{"formula": "gas-phase reaction Te(NEt2)2 + NH3 → Te(NH2)(NEt2) + HNEt2", "xc": "PBE0-D3(BJ)", "remark": "not checked against measurements", "ΔrH(298 K) [kJ mol⁻¹]": 5.6, "reaction entropy at 298 K and 1 bar [J/(mol K)]": 40}